Q: What does RPBE on r2SCAN+rVV10 geometries give for one Mo atom on free-standing graphene with a divacancy whose 4 rim atoms each carry one H (remark: not checked against measurements; a trap on the path costs more to leave)?
A: The through-sheet diffusion barrier from where the atom lands is 2.27 eV.

Q: What does r²SCAN give for a Ga atom (bonded to 4 O at 1.83 to 1.86 Å) (the 2nd highest in coupling of 3 such) in amorphous In-Ga mixed oxide with a molar In-to-Ga ratio of 1:5 (quenched sample no. 2, free of defects) (remark: such values missed their lab check; a learned potential made the glass)?
A: The C_Q(⁷¹Ga) is 9.1 MHz and the η (EFG) is 0.76.

Task: estimate the RPBE ΔSCF on r2SCAN+rVV10 geometries result for a C atom (bonded to 3 H and C; C-C 1.50 Å) of intact adsorbed acetone on pristine Mo(110) (surface concentration Γ = 0.89 nm⁻²) (remark: not checked against measurements).
Answer: core-level C 1s binding-energy shift (relative to C bonded to 3 H and C in gaseous acetone, after adding the adsorbate-free surface's work function) -1.93 eV

Task: estimate the r²SCAN result for an O atom (bonded to 1 In, 1 Ga and 1 Zn; 2.71 Å from the defect) at an O vacancy holding one H (charge +1; as H on metal; the missing O was bonded to 2 In, 1 Ga and 1 Zn; nearest metals Ga at 1.6 Å, Zn at 2.0 Å, In at 2.2 Å, In at 2.6 Å and Zn at 3.3 Å) in amorphous InGaZnO4 (cooled at 3 K/ps) (remark: not checked against measurements; a learned potential made the glass; without the cell's charged background, about 0.2 eV higher per unit of positive charge; with the core hole its sign may differ).
Answer: initial-state oxygen 1s core-electron binding energy minus its mean value in the film without defects 0.09 eV and initial-state O 1s core-level binding energy shift relative to the same atom in the defect-free structure 0.30 eV

Task: estimate the RPBE//rev-vdW-DF2 result for SiHCl₃* → SiCl₃* + H* on Ru(0001) (remark: it probably has a faster way to split; the saddle is mainly another motion than the bond's breaking; the reactant is unbound in this method, so this means little; the top lies below the separated reactants or products).
Answer: activation barrier relative to the adsorbed reactant -0.25 eV

Q: What does transition-state theory on ωB97M-V//r2SCAN+rVV10 give for the reaction O-H* + HfCp(OMe)3 → O-Hf(C5H5)(OMe)2* + MeOH (HfCp(OMe)3 = (cyclopentadienyl)trimethoxohafnium) on a-Al₂O₃ with an OH site density of 7.2 sites/nm² (surface cell area 1.11 nm², p = 10 Pa) (remark: r2SCAN+rVV10 missed its lab check on sticking probabilities; a lower path may exist; one patch of a glass that a learned potential made; the slab has a lower form)?
A: The Arrhenius activation energy for reaction from the adsorbed state (250 °C) is 0.23 eV, the log10 k_fwd (k_fwd in s⁻¹, adsorbed reactant) at 250 °C is 9.5, the log10 of the backward rate constant (s⁻¹) at 250 °C is 11.2 and the log10 of the reactive sticking probability at 250 °C is 0.0.

Task: estimate the r²SCAN result for the 12 O atoms (those within 4 Å of the defect) at interstitial H (charge -1; as H on metal; nearest metals In at 1.9 Å, In at 2.0 Å, Ga at 2.8 Å, Ga at 3.0 Å and In at 3.3 Å) in amorphous In-Ga-Zn-O (In:Ga:Zn = 2:2:1) (remark: not checked against measurements; a learned potential made the glass; usually not the lowest form at this charge; without the cell's charged background, about 0.2 eV higher per unit of positive charge).
Answer: average defect-induced change in the initial-state O 1s binding energy of the same atoms -0.09 eV

Task: estimate the r2SCAN+rVV10 result for the band of the Si-O stretch of OH bonded to Si (mixed with the motion of the slab's own bonds; bend of OH bonded to Si; 2 modes per cell) at the reacting site after the step O-H* + SiH2I2 → O-SiH2I* + HI on Q³ α-cristobalite SiO₂(101) surface (4.9 SiOH nm⁻²) (A_cell = 1.6 nm²) (remark: such values missed their lab check in r2SCAN+rVV10; the product may have lower forms).
Answer: ω_harm (intensity-weighted mean) 949 cm-1 and harmonic vibrational frequency upon H-to-D isotopic substitution 925 cm-1

Q: What does HSE06 on r2SCAN+rVV10 geometries give for wurtzite AlN ((0001) film at -3% biaxial strain, lowest unconstrained path found for polarization reversal in 48 formula units)?
A: The computed VBM–CBM gap (at the transition state) is 5.53 eV.

Task: estimate the r²SCAN result for Be on Hf's site in monoclinic HfO2 (space group P21/c) (charge -2, atom: O with 3 Hf at 2.07 to 2.13 Å, 2.3 Å from the defect).
Answer: ground-state q_Bader(O) -1.29 e and defect-induced change in the Bader charge on oxygen 0.06 e

Q: What does one-shot HSE06 on r2SCAN+rVV10 orbitals and geometries give for a free-standing (011) film of 5 cation layers cut from monoclinic (P21/c) ZrO2 (bare) (remark: this method missed its lab check; the k-mesh can miss a band edge)?
A: The E_vac − E_VBM(bulk) on the side with the higher vacuum level is 7.45 eV and the depth of the bulk valence band maximum below the lower of the two surface vacuum levels is 7.06 eV.

Q: What does r²SCAN give for O vacancy close to the Si(001)/Al₂O₃ interface (3.8 Å into the amorphous Al2O3 from interface 2, the lower (001) face of Si against Al2O3, at a site bonded to 3 Al, Fermi level at the VBM of Si, against O2 molecules) (remark: one site in one model; includes a wider rearrangement of the stack; not checked against measurements)?
A: The formation energy for a defect charge of 0 is 6.07 eV.